DFT results

ordered Hf0.5Zr0.5S2 (C2/m, No. 12), isolated sheet, N = 2 layers by LDA -> E_vac − E_VBM 6.50 eV
ordered Sn0.125Si0.375Ge0.5 (P3m1, No. 156), substitutional Ga impurity at the Sn site, 1 in every 4 substituted by PBEsol -> DOS within ~0.4 eV of E_F 0.095 states/eV per atom
4H-ZnSe (P63mc), (10-10) surface, 3.5 Å film by HSE06@PBE -> E_vac − E_VBM 6.49 eV; vs observed: ZnSe (phase not stated): ionisation energy = 6.82 eV (photothreshold)
Ga3AlAs4 (Cm), (010) surface, 6.1 Å film by HSE06@PBE -> calculated smallest valence-to-conduction band gap at the same k-point 1.222 eV; vs observed: Ga0.75Al0.25As (alloy, F-43m): band gap = 1.81 eV (film, 300 K, direct, reflectivity)
PtS4Sn (P3m1, No. 156), substitutional Cr impurity at the Pt site, 1 in every 4 substituted by PBE (remark: doubtful: it includes the strain energy of another functional's geometry) -> substitution energy E_sub 0.95 eV
AlGaO4Zn (Imma, No. 74) by LDA -> cell volume per atom 9.7 A^3/atom
GeSiC2 (R3m), In substituting for Si, 1 in 7 by PBEsol -> calculated widest gap in the density of states around E_F 0.239 eV, calculated energy of the lowest unoccupied state relative to the highest occupied state 0.000 eV
omega-B2W, neutral missing B atom (site 3 of 3), boron-rich, 48 atoms/cell by PBEsol -> ΔE_f -0.01 eV
Mg5O6Zn (Cmmm, No. 65), (010)-oriented surface, 6.3 Å thick film by HSE06 -> electron affinity (EA) 1.69 eV
ReSTe (I-4m2, No. 119), neutral F interstitial, 24 atoms per supercell, pure elements as reference by PBE -> ΔE_f -1.65 eV
PdPtSi2 (Pmn2_1, No. 31), (100)-oriented surface, 3.5 Å thick film by AM05 (remark: doubtful: it includes the strain energy of another functional's geometry) -> surface energy γ 1.39 J/m^2
ordered ZrSe0.75S1.25 (P1, No. 1) by r2SCAN -> highest Gamma-point phonon wavenumber of the calculated cell 374.8 cm⁻¹, formation energy referenced to the P21/c phases of ZrS2 and ZrSe2 17.27 meV/atom, directionally averaged hole effective mass (harmonic mean) 0.434 mₑ